Computed values

Q: What does PET-OMAD-S (machine-learned potential) give for Ga4NP2As in Pmm2, No. 25?
A: The volume is 18.2 Å³ per atom.

Q: What does PET-OMat-S (machine-learned potential) give for TiCoCuIn in F-43m, No. 216?
A: The volume is 14.6 Å³ per atom.

Task: estimate the DFT-r2SCAN result for ZrAl3-type Pd3In.
Answer: volume 16.0 Å³ per atom

Q: What does DFT-r2SCAN give for LaSc2Mg3 in P4/mmm, No. 123?
A: The volume is 25.8 Å³ per atom.

Task: estimate the PET-OMAD-S (machine-learned potential) result for Mg3ZnSe2Te2 in Amm2.
Answer: volume 28.4 Å³ per atom

Task: estimate the DFT-r2SCAN result for Au2CdZn in P4/mmm, No. 123.
Answer: volume 17.2 Å³ per atom

Q: What does DFT-PBEsol give for InAlBAs3 in P3m1, No. 156?
A: The volume is 21.3 Å³ per atom.

Q: What does vdW-DF-cx give for ScRhNiIn in F-43m, No. 216?
A: The volume is 15.7 Å³ per atom.